DFT results

Calculations on the reaction [C5H9O2]* + MoCl5 → Cl* + [C5H9O2]MoCl4 at a full inhibitor layer of pivalic acid (bound by tBuCOOH + NH2* → C5H9O2* + NH3; 3.4 per nm²), less one molecule per cell, on amorphous Si$_{3}$N$_{4}$ film surface with NH$_{2}$ and NH site densities of 4.3 and 4.3 nm⁻², respectively (1.16 nm² slab cell, gas phase at 10 Pa) with transition-state theory on HSE06-D3(BJ)//r2SCAN+rVV10 (remark: not checked against measurements; its edge-sharing tetrahedra may be unusually reactive; its electronic state is in doubt; one patch of a glass that a learned potential made; the slab has a lower form; with estimated vibrations) yield a log10 of the site-normalised net rate (s⁻¹) at 250 °C, parallel reactions not considered of -21.5, a log10 of the site-normalised net rate (s⁻¹) at 400 °C, parallel reactions not considered of -17.2 and a log10 of the site-normalised net rate (s⁻¹) at 550 °C, parallel reactions not considered of -14.4.

Calculations on the reaction [C2F3O2]* + Hf(NMe2)4 → NMe2* + [C2F3O2]Hf(NMe2)3 (Hf(NMe2)4 = tetrakis(dimethylamido)hafnium) at a full inhibitor layer of CF3COOH (bound by CF3COOH + OH* → C2O2F3* + H2O; 3.4 per nm²), less one molecule per cell, on amorphous SiO$_{2}$ surface with an OH density of 4.1 nm⁻² (1.45 nm² slab cell, gas phase at 10 Pa) with transition-state theory on rev-vdW-DF2//r2SCAN+rVV10 (remark: not checked against measurements; a higher saddle may lie on the way; an unconfirmed saddle; one patch of a glass that a learned potential made; the separated products may be too high; the slab has a lower form; with estimated vibrations) yield a log10 of the site-normalised net rate (s⁻¹) at 150 °C, parallel reactions not considered of -3.6, a log10 of the site-normalised net rate (s⁻¹) at 250 °C, parallel reactions not considered of -3.9 and a log10 of the site-normalised net rate (s⁻¹) at 350 °C, parallel reactions not considered of -4.1.

With transition-state theory on r2SCAN+rVV10, we obtain for the reaction O-H* + MoO2Cl2 → O-MoO2Cl* + HCl at a full inhibitor layer of hexamethyldisilazane (bound by SiMe3(NHSiMe3) + H* → SiC3H9* + SiC3H11N; 2.7 per nm²) on amorphous Al2O3 with 7.2 OH per nm² (1.11 nm² cell, gas at 10 Pa) (remark: not checked against measurements; from a constrained structure, not a true saddle; one patch of a glass that a learned potential made; the products lie above the transition state; the slab has a lower form; with estimated vibrations) a log10 of the site-normalised net rate (s⁻¹) at 250 °C, parallel reactions not considered of -0.4, a log10 of the site-normalised net rate (s⁻¹) at 400 °C, parallel reactions not considered of -0.3 and a log10 of the site-normalised net rate (s⁻¹) at 550 °C, parallel reactions not considered of -0.2.

With transition-state theory on rev-vdW-DF2//r2SCAN+rVV10, we obtain for the reaction Ru(tmm)(CO)3 → Ru(tmm)(CO)2* + CO* (Ru(tmm)(CO)3 = tricarbonyl(trimethylenemethane)ruthenium) at a full inhibitor layer of (dimethylamino)trimethylsilane (bound by SiMe3(NMe2) → SiC5H14N* + ½ H2; 1.9 per nm²) on bare Ru(0001) surface (1.57 nm² slab cell, gas phase at 10 Pa) (remark: not checked against measurements; from a constrained structure, not a true saddle; the inhibitors move aside, over an unknown barrier; the top may be a constrained point on the way into the layer; with estimated vibrations) a log10 of the site-normalised net rate (s⁻¹) at 150 °C, parallel reactions not considered of -14.7, a log10 of the site-normalised net rate (s⁻¹) at 250 °C, parallel reactions not considered of -12.2 and a log10 of the site-normalised net rate (s⁻¹) at 350 °C, parallel reactions not considered of -10.5.